Relaxed structures from a DFT study of adsorbed atomic I on the (100) surface of Cu (Fm-3m); unreconstructed, with the step along [011], on the vicinal (9 -1 1) surface with terraces 11.4 Å wide, one I per 7.6 Å of step

They can include metastable forms, forms that only their symmetry keeps from distorting, and reference structures, such as a clean host or a free molecule. Many lattices were held, and may come from another functional.

A slab (81 Cu and 1 I atoms), relaxed in PBEsol with the first 39 atoms held:
82
Lattice="7.5721 0 0 3.786 11.4974 0 0 0 24.2" pbc="T T F"
Cu 1.262 2.078 5.507
Cu 3.786 2.078 5.507
Cu 6.31 2.078 5.507
Cu 3.786 4.571 5.898
Cu 6.31 4.571 5.898
Cu 8.834 4.571 5.898
Cu 3.786 7.065 6.29
Cu 6.31 7.065 6.29
Cu 8.834 7.065 6.29
Cu 3.786 9.558 6.682
Cu 6.31 9.558 6.682
Cu 8.834 9.558 6.682
Cu 2.524 0.554 7.074
Cu 5.048 0.554 7.074
Cu 7.572 0.554 7.074
Cu 2.524 3.048 7.466
Cu 5.048 3.048 7.466
Cu 7.572 3.048 7.466
Cu 2.524 5.541 7.857
Cu 5.048 5.541 7.857
Cu 7.572 5.541 7.857
Cu 5.048 8.034 8.249
Cu 7.572 8.034 8.249
Cu 10.096 8.034 8.249
Cu 5.048 10.528 8.641
Cu 7.572 10.528 8.641
Cu 10.096 10.528 8.641
Cu 1.262 1.524 9.033
Cu 3.786 1.524 9.033
Cu 6.31 1.524 9.033
Cu 3.786 4.017 9.425
Cu 6.31 4.017 9.425
Cu 8.834 4.017 9.425
Cu 3.786 6.511 9.816
Cu 6.31 6.511 9.816
Cu 8.834 6.511 9.816
Cu 3.786 9.004 10.208
Cu 6.31 9.004 10.208
Cu 8.834 9.004 10.208
Cu 0 0 10.603
Cu 2.524 0 10.603
Cu 5.048 0.011 10.623
Cu 2.525 2.481 11.001
Cu 5.048 2.486 11.002
Cu 7.571 2.481 11.001
Cu 2.525 4.981 11.379
Cu 5.048 4.978 11.381
Cu 7.571 4.981 11.379
Cu 2.524 7.482 11.774
Cu 5.048 7.461 11.786
Cu 7.572 7.482 11.774
Cu 5.048 9.976 12.169
Cu 7.575 9.982 12.175
Cu 10.093 9.982 12.175
Cu 1.262 0.955 12.596
Cu 3.773 0.956 12.604
Cu 6.323 0.956 12.604
Cu 1.262 3.457 12.95
Cu 3.773 3.453 12.957
Cu 6.323 3.453 12.957
Cu 3.769 5.931 13.346
Cu 6.327 5.931 13.346
Cu 8.834 5.936 13.341
Cu 3.79 8.442 13.717
Cu 6.306 8.442 13.717
Cu 8.834 8.456 13.715
Cu 3.789 10.95 14.177
Cu 6.308 10.95 14.177
Cu 8.834 10.986 14.198
Cu 2.556 1.915 14.538
Cu 7.54 1.915 14.538
Cu 5.048 1.962 14.481
Cu 5.048 4.431 14.845
Cu 2.557 4.461 14.927
Cu 7.539 4.461 14.927
Cu 2.524 6.934 15.236
Cu 5.048 6.892 15.24
Cu 7.572 6.934 15.236
Cu 5.048 9.35 15.593
Cu 7.573 9.376 15.59
Cu 10.095 9.376 15.59
I 1.262 2.9 16.653

A slab (81 Cu and 1 I atoms), relaxed in PBEsol with the first 39 atoms held:
82
Lattice="7.5721 0 0 3.786 11.4974 0 0 0 24.2" pbc="T T F"
Cu 1.262 2.078 5.507
Cu 3.786 2.078 5.507
Cu 6.31 2.078 5.507
Cu 3.786 4.571 5.898
Cu 6.31 4.571 5.898
Cu 8.834 4.571 5.898
Cu 3.786 7.065 6.29
Cu 6.31 7.065 6.29
Cu 8.834 7.065 6.29
Cu 3.786 9.558 6.682
Cu 6.31 9.558 6.682
Cu 8.834 9.558 6.682
Cu 2.524 0.554 7.074
Cu 5.048 0.554 7.074
Cu 7.572 0.554 7.074
Cu 2.524 3.048 7.466
Cu 5.048 3.048 7.466
Cu 7.572 3.048 7.466
Cu 2.524 5.541 7.857
Cu 5.048 5.541 7.857
Cu 7.572 5.541 7.857
Cu 5.048 8.034 8.249
Cu 7.572 8.034 8.249
Cu 10.096 8.034 8.249
Cu 5.048 10.528 8.641
Cu 7.572 10.528 8.641
Cu 10.096 10.528 8.641
Cu 1.262 1.524 9.033
Cu 3.786 1.524 9.033
Cu 6.31 1.524 9.033
Cu 3.786 4.017 9.425
Cu 6.31 4.017 9.425
Cu 8.834 4.017 9.425
Cu 3.786 6.511 9.816
Cu 6.31 6.511 9.816
Cu 8.834 6.511 9.816
Cu 3.786 9.004 10.208
Cu 6.31 9.004 10.208
Cu 8.834 9.004 10.208
Cu 0 0.002 10.604
Cu 2.523 0 10.6
Cu 5.049 0 10.6
Cu 2.523 2.488 11
Cu 5.049 2.488 11
Cu 7.572 2.485 11.002
Cu 2.524 4.979 11.382
Cu 5.049 4.979 11.382
Cu 7.572 4.961 11.392
Cu 2.522 7.479 11.775
Cu 5.05 7.479 11.775
Cu 7.572 7.476 11.769
Cu 5.052 9.978 12.177
Cu 7.572 9.984 12.184
Cu 10.092 9.978 12.177
Cu 1.266 0.954 12.586
Cu 3.786 0.96 12.577
Cu 6.306 0.954 12.586
Cu 1.274 3.438 12.974
Cu 3.786 3.443 12.966
Cu 6.298 3.438 12.974
Cu 3.786 5.948 13.332
Cu 6.315 5.944 13.332
Cu 8.829 5.944 13.332
Cu 3.786 8.442 13.714
Cu 6.318 8.446 13.725
Cu 8.827 8.446 13.725
Cu 3.786 10.961 14.177
Cu 6.275 10.953 14.163
Cu 8.869 10.953 14.163
Cu 7.572 1.95 14.49
Cu 2.501 1.96 14.554
Cu 5.071 1.96 14.554
Cu 2.523 4.445 14.859
Cu 5.049 4.445 14.859
Cu 7.572 4.438 14.863
Cu 2.521 6.904 15.238
Cu 5.051 6.904 15.238
Cu 7.572 6.935 15.245
Cu 5.032 9.338 15.598
Cu 10.112 9.338 15.598
Cu 7.572 9.394 15.63
I 3.786 0.532 16.472

A slab (81 Cu and 1 I atoms), relaxed in PBEsol with the first 39 atoms held:
82
Lattice="7.5721 0 0 3.786 11.4974 0 0 0 24.2" pbc="T T F"
Cu 1.262 2.078 5.507
Cu 3.786 2.078 5.507
Cu 6.31 2.078 5.507
Cu 3.786 4.571 5.898
Cu 6.31 4.571 5.898
Cu 8.834 4.571 5.898
Cu 3.786 7.065 6.29
Cu 6.31 7.065 6.29
Cu 8.834 7.065 6.29
Cu 3.786 9.558 6.682
Cu 6.31 9.558 6.682
Cu 8.834 9.558 6.682
Cu 2.524 0.554 7.074
Cu 5.048 0.554 7.074
Cu 7.572 0.554 7.074
Cu 2.524 3.048 7.466
Cu 5.048 3.048 7.466
Cu 7.572 3.048 7.466
Cu 2.524 5.541 7.857
Cu 5.048 5.541 7.857
Cu 7.572 5.541 7.857
Cu 5.048 8.034 8.249
Cu 7.572 8.034 8.249
Cu 10.096 8.034 8.249
Cu 5.048 10.528 8.641
Cu 7.572 10.528 8.641
Cu 10.096 10.528 8.641
Cu 1.262 1.524 9.033
Cu 3.786 1.524 9.033
Cu 6.31 1.524 9.033
Cu 3.786 4.017 9.425
Cu 6.31 4.017 9.425
Cu 8.834 4.017 9.425
Cu 3.786 6.511 9.816
Cu 6.31 6.511 9.816
Cu 8.834 6.511 9.816
Cu 3.786 9.004 10.208
Cu 6.31 9.004 10.208
Cu 8.834 9.004 10.208
Cu 0 0.001 10.608
Cu 2.524 0.001 10.605
Cu 5.048 0.001 10.605
Cu 2.525 2.481 10.999
Cu 5.047 2.481 10.999
Cu 7.572 2.487 10.995
Cu 2.524 4.977 11.382
Cu 5.048 4.977 11.382
Cu 7.572 4.99 11.398
Cu 2.525 7.477 11.771
Cu 5.048 7.477 11.771
Cu 7.572 7.482 11.78
Cu 5.048 9.981 12.178
Cu 7.572 9.976 12.173
Cu 10.096 9.981 12.178
Cu 3.786 0.93 12.594
Cu 1.26 0.951 12.587
Cu 6.312 0.951 12.587
Cu 3.786 3.442 12.946
Cu 1.258 3.45 12.953
Cu 6.314 3.45 12.953
Cu 3.786 5.954 13.345
Cu 6.293 5.958 13.35
Cu 8.851 5.958 13.35
Cu 3.786 8.445 13.713
Cu 6.292 8.449 13.718
Cu 8.852 8.449 13.718
Cu 3.786 10.964 14.188
Cu 6.293 10.963 14.194
Cu 8.851 10.963 14.194
Cu 2.525 1.943 14.488
Cu 5.047 1.943 14.488
Cu 7.572 1.959 14.492
Cu 2.526 4.408 14.843
Cu 5.046 4.408 14.843
Cu 7.572 4.45 14.858
Cu 7.572 6.929 15.226
Cu 2.499 6.86 15.302
Cu 5.074 6.86 15.302
Cu 5.081 9.383 15.636
Cu 7.572 9.38 15.563
Cu 10.064 9.383 15.636
I 3.786 7.941 17.432

A slab (81 Cu and 1 I atoms), relaxed in PBEsol with the first 39 atoms held:
82
Lattice="7.5721 0 0 3.786 11.4974 0 0 0 24.2" pbc="T T F"
Cu 1.262 2.078 5.507
Cu 3.786 2.078 5.507
Cu 6.31 2.078 5.507
Cu 3.786 4.571 5.898
Cu 6.31 4.571 5.898
Cu 8.834 4.571 5.898
Cu 3.786 7.065 6.29
Cu 6.31 7.065 6.29
Cu 8.834 7.065 6.29
Cu 3.786 9.558 6.682
Cu 6.31 9.558 6.682
Cu 8.834 9.558 6.682
Cu 2.524 0.554 7.074
Cu 5.048 0.554 7.074
Cu 7.572 0.554 7.074
Cu 2.524 3.048 7.466
Cu 5.048 3.048 7.466
Cu 7.572 3.048 7.466
Cu 2.524 5.541 7.857
Cu 5.048 5.541 7.857
Cu 7.572 5.541 7.857
Cu 5.048 8.034 8.249
Cu 7.572 8.034 8.249
Cu 10.096 8.034 8.249
Cu 5.048 10.528 8.641
Cu 7.572 10.528 8.641
Cu 10.096 10.528 8.641
Cu 1.262 1.524 9.033
Cu 3.786 1.524 9.033
Cu 6.31 1.524 9.033
Cu 3.786 4.017 9.425
Cu 6.31 4.017 9.425
Cu 8.834 4.017 9.425
Cu 3.786 6.511 9.816
Cu 6.31 6.511 9.816
Cu 8.834 6.511 9.816
Cu 3.786 9.004 10.208
Cu 6.31 9.004 10.208
Cu 8.834 9.004 10.208
Cu 2.524 0 10.613
Cu 5.048 0 10.613
Cu 7.572 0.006 10.612
Cu 2.523 2.483 11.002
Cu 5.049 2.483 11.002
Cu 7.572 2.491 11.013
Cu 2.524 4.978 11.38
Cu 5.048 4.978 11.38
Cu 7.572 4.976 11.381
Cu 2.524 7.48 11.774
Cu 5.048 7.48 11.774
Cu 7.572 7.467 11.782
Cu 5.047 9.98 12.183
Cu 7.572 9.974 12.181
Cu 10.097 9.98 12.183
Cu 1.262 0.953 12.597
Cu 3.786 0.956 12.599
Cu 6.31 0.953 12.597
Cu 1.277 3.458 12.972
Cu 3.786 3.462 12.973
Cu 6.296 3.458 12.972
Cu 3.786 5.932 13.339
Cu 6.295 5.934 13.34
Cu 8.849 5.934 13.34
Cu 3.786 8.439 13.722
Cu 6.31 8.443 13.721
Cu 8.834 8.443 13.721
Cu 3.786 10.976 14.195
Cu 6.312 10.966 14.192
Cu 8.832 10.966 14.192
Cu 2.518 1.934 14.505
Cu 5.054 1.934 14.505
Cu 7.572 1.962 14.497
Cu 2.465 4.429 14.942
Cu 5.107 4.429 14.942
Cu 7.572 4.438 14.853
Cu 2.518 6.929 15.247
Cu 5.054 6.929 15.247
Cu 7.572 6.904 15.233
Cu 5.046 9.374 15.59
Cu 7.572 9.36 15.594
Cu 10.098 9.374 15.59
I 3.786 4.086 17.092

A slab (81 Cu and 1 I atoms), relaxed in PBEsol with the first 39 atoms held:
82
Lattice="7.5721 0 0 3.786 11.4974 0 0 0 24.2" pbc="T T F"
Cu 1.262 2.078 5.507
Cu 3.786 2.078 5.507
Cu 6.31 2.078 5.507
Cu 3.786 4.571 5.898
Cu 6.31 4.571 5.898
Cu 8.834 4.571 5.898
Cu 3.786 7.065 6.29
Cu 6.31 7.065 6.29
Cu 8.834 7.065 6.29
Cu 3.786 9.558 6.682
Cu 6.31 9.558 6.682
Cu 8.834 9.558 6.682
Cu 2.524 0.554 7.074
Cu 5.048 0.554 7.074
Cu 7.572 0.554 7.074
Cu 2.524 3.048 7.466
Cu 5.048 3.048 7.466
Cu 7.572 3.048 7.466
Cu 2.524 5.541 7.857
Cu 5.048 5.541 7.857
Cu 7.572 5.541 7.857
Cu 5.048 8.034 8.249
Cu 7.572 8.034 8.249
Cu 10.096 8.034 8.249
Cu 5.048 10.528 8.641
Cu 7.572 10.528 8.641
Cu 10.096 10.528 8.641
Cu 1.262 1.524 9.033
Cu 3.786 1.524 9.033
Cu 6.31 1.524 9.033
Cu 3.786 4.017 9.425
Cu 6.31 4.017 9.425
Cu 8.834 4.017 9.425
Cu 3.786 6.511 9.816
Cu 6.31 6.511 9.816
Cu 8.834 6.511 9.816
Cu 3.786 9.004 10.208
Cu 6.31 9.004 10.208
Cu 8.834 9.004 10.208
Cu 0 0 10.605
Cu 2.523 0 10.608
Cu 5.049 0 10.608
Cu 2.523 2.482 11.001
Cu 5.049 2.482 11.001
Cu 7.572 2.482 10.999
Cu 2.523 4.98 11.382
Cu 5.049 4.98 11.382
Cu 7.572 4.98 11.379
Cu 2.524 7.483 11.773
Cu 5.048 7.483 11.773
Cu 7.572 7.492 11.79
Cu 5.044 9.978 12.188
Cu 7.572 9.974 12.174
Cu 10.1 9.978 12.188
Cu 1.26 0.946 12.593
Cu 3.786 0.944 12.586
Cu 6.312 0.946 12.593
Cu 1.261 3.453 12.956
Cu 3.786 3.45 12.951
Cu 6.311 3.453 12.956
Cu 3.786 5.946 13.328
Cu 6.315 5.951 13.328
Cu 8.83 5.951 13.328
Cu 3.786 8.454 13.741
Cu 6.288 8.463 13.742
Cu 8.856 8.463 13.742
Cu 3.786 10.961 14.191
Cu 6.311 10.968 14.18
Cu 8.833 10.968 14.18
Cu 2.526 1.952 14.487
Cu 5.046 1.952 14.487
Cu 7.572 1.961 14.491
Cu 2.524 4.428 14.851
Cu 5.048 4.428 14.851
Cu 7.572 4.446 14.855
Cu 2.522 6.891 15.226
Cu 5.05 6.891 15.226
Cu 7.572 6.93 15.235
Cu 7.572 9.381 15.588
Cu 5.097 9.356 15.681
Cu 10.047 9.356 15.681
I 3.786 10.227 17.638

A slab (81 Cu and 1 I atoms), relaxed in PBEsol with the first 39 atoms held:
82
Lattice="7.5721 0 0 3.786 11.4974 0 0 0 24.2" pbc="T T F"
Cu 1.262 2.078 5.507
Cu 3.786 2.078 5.507
Cu 6.31 2.078 5.507
Cu 3.786 4.571 5.898
Cu 6.31 4.571 5.898
Cu 8.834 4.571 5.898
Cu 3.786 7.065 6.29
Cu 6.31 7.065 6.29
Cu 8.834 7.065 6.29
Cu 3.786 9.558 6.682
Cu 6.31 9.558 6.682
Cu 8.834 9.558 6.682
Cu 2.524 0.554 7.074
Cu 5.048 0.554 7.074
Cu 7.572 0.554 7.074
Cu 2.524 3.048 7.466
Cu 5.048 3.048 7.466
Cu 7.572 3.048 7.466
Cu 2.524 5.541 7.857
Cu 5.048 5.541 7.857
Cu 7.572 5.541 7.857
Cu 5.048 8.034 8.249
Cu 7.572 8.034 8.249
Cu 10.096 8.034 8.249
Cu 5.048 10.528 8.641
Cu 7.572 10.528 8.641
Cu 10.096 10.528 8.641
Cu 1.262 1.524 9.033
Cu 3.786 1.524 9.033
Cu 6.31 1.524 9.033
Cu 3.786 4.017 9.425
Cu 6.31 4.017 9.425
Cu 8.834 4.017 9.425
Cu 3.786 6.511 9.816
Cu 6.31 6.511 9.816
Cu 8.834 6.511 9.816
Cu 3.786 9.004 10.208
Cu 6.31 9.004 10.208
Cu 8.834 9.004 10.208
Cu 0 0 10.604
Cu 2.524 0 10.604
Cu 5.048 0.001 10.6
Cu 2.525 2.487 11
Cu 5.048 2.488 10.995
Cu 7.571 2.487 11
Cu 2.527 4.979 11.384
Cu 5.048 4.978 11.38
Cu 7.569 4.979 11.384
Cu 2.523 7.481 11.771
Cu 5.048 7.488 11.786
Cu 7.573 7.481 11.771
Cu 5.048 9.971 12.17
Cu 7.576 9.984 12.188
Cu 10.092 9.984 12.188
Cu 1.262 0.954 12.582
Cu 3.788 0.96 12.583
Cu 6.309 0.96 12.583
Cu 3.791 3.45 12.966
Cu 6.305 3.45 12.966
Cu 1.262 3.462 12.952
Cu 8.834 5.948 13.331
Cu 3.79 5.95 13.329
Cu 6.306 5.95 13.329
Cu 3.768 8.456 13.732
Cu 6.328 8.456 13.732
Cu 8.834 8.454 13.73
Cu 3.803 10.972 14.162
Cu 6.293 10.972 14.162
Cu 8.834 10.981 14.166
Cu 2.516 1.962 14.485
Cu 5.048 1.964 14.527
Cu 7.58 1.962 14.485
Cu 2.524 4.44 14.858
Cu 5.048 4.448 14.863
Cu 7.572 4.44 14.858
Cu 2.524 6.918 15.231
Cu 5.048 6.923 15.239
Cu 7.573 6.918 15.231
Cu 5.048 9.365 15.587
Cu 7.533 9.37 15.648
Cu 10.135 9.37 15.648
I 8.834 11.203 16.938
